First-principles data

Within hybrid DFT (HSE06), NaLiBF5 (C2/c) is found to have a theoretical band gap Eg of 9.47 eV.